At the r2SCAN+rVV10 level, MnSnSe4 (P2/m) (at 300 K) (remark: metallic, and in good metals electrons carry most of the heat; the lattice part leaves out scattering by electrons, so may be too high) shows a κ$_{L}$ ∥ a (within one 100 nm grain) of 6.5 W/(m·K), a b-axis lattice thermal conductivity of a single 100 nm grain of 8.2 W/(m·K) and a κ$_{L}$ along c in a single 100 nm grain of 1.3 W/(m·K). At the r²SCAN level, LaIn$_{3}$S$_{6}$ (P2$_{1}$/m, monoclinic) (at a temperature of 300 K) shows a κ$_{L}$ ∥ a (within one 100 nm grain) of 0.92 W/(m·K), a b-axis lattice thermal conductivity of a single 100 nm grain of 1.5 W/(m·K) and a κ$_{L}$ along c in a single 100 nm grain of 0.67 W/(m·K). At the r2SCAN+U level, Zn$_{2}$Cr$_{3}$O$_{8}$ (P6$_{3}$mc, hexagonal) (at a temperature of 600 K) shows a κ$_{L}$ ∥ a (within one 100 nm grain) of 3.8 W/(m·K), a b-axis lattice thermal conductivity of a single 100 nm grain of 3.8 W/(m·K) and a κ$_{L}$ along c in a single 100 nm grain of 2.0 W/(m·K). According to r2SCAN+rVV10, Rh$_{2}$Te$_{2}$IBr (Cm, monoclinic) (at a temperature of 600 K) has a κ$_{L}$ ∥ a (within one 100 nm grain) of 0.98 W/(m·K), a b-axis lattice thermal conductivity of a single 100 nm grain of 4.2 W/(m·K) and a κ$_{L}$ along c in a single 100 nm grain of 2.9 W/(m·K). According to r2SCAN+rVV10, CsLuCdTe3 (Cmcm) (at 300 K) has a κ$_{L}$ ∥ a (within one 100 nm grain) of 1.3 W/(m·K), a b-axis lattice thermal conductivity of a single 100 nm grain of 0.38 W/(m·K) and a κ$_{L}$ along c in a single 100 nm grain of 0.97 W/(m·K). According to r²SCAN, Ca2AlTiSi2O9F (P1) (at 600 K) has a κ$_{L}$ ∥ a (within one 100 nm grain) of 2.6 W/(m·K), a b-axis lattice thermal conductivity of a single 100 nm grain of 2.4 W/(m·K) and a κ$_{L}$ along c in a single 100 nm grain of 1.7 W/(m·K). According to r2SCAN+rVV10, Cs$_{2}$AgNbS$_{4}$ (Fddd, orthorhombic) (at a temperature of 300 K) has a κ$_{L}$ ∥ a (within one 100 nm grain) of 0.71 W/(m·K), a b-axis lattice thermal conductivity of a single 100 nm grain of 0.32 W/(m·K) and a κ$_{L}$ along c in a single 100 nm grain of 0.28 W/(m·K). At the r²SCAN level, Hf$_{2}$TiPt$_{4}$Sb$_{4}$ (I-42m, tetragonal) (at a temperature of 600 K) shows a κ$_{L}$ ∥ a (within one 100 nm grain) of 3.2 W/(m·K), a b-axis lattice thermal conductivity of a single 100 nm grain of 3.2 W/(m·K) and a κ$_{L}$ along c in a single 100 nm grain of 2.5 W/(m·K). According to r²SCAN, CuInSnS4 (Imma) (at 300 K) has a κ$_{L}$ ∥ a (within one 100 nm grain) of 2.5 W/(m·K), a b-axis lattice thermal conductivity of a single 100 nm grain of 2.0 W/(m·K) and a κ$_{L}$ along c in a single 100 nm grain of 2.1 W/(m·K). At the r2SCAN+rVV10 level, AgCdAlTe$_{3}$ (Cm, monoclinic) (at a temperature of 300 K) shows a κ$_{L}$ ∥ a (within one 100 nm grain) of 0.82 W/(m·K), a b-axis lattice thermal conductivity of a single 100 nm grain of 1.5 W/(m·K) and a κ$_{L}$ along c in a single 100 nm grain of 0.82 W/(m·K). According to r2SCAN+rVV10, CsMnP (P4/nmm, tetragonal) (at a temperature of 600 K) has a κ$_{L}$ ∥ a (within one 100 nm grain) of 1.9 W/(m·K), a b-axis lattice thermal conductivity of a single 100 nm grain of 1.9 W/(m·K) and a κ$_{L}$ along c in a single 100 nm grain of 0.47 W/(m·K). According to r²SCAN, BaCr2S4 (Pmmn) (at 300 K) has a κ$_{L}$ ∥ a (within one 100 nm grain) of 5.4 W/(m·K), a b-axis lattice thermal conductivity of a single 100 nm grain of 1.8 W/(m·K) and a κ$_{L}$ along c in a single 100 nm grain of 5.5 W/(m·K).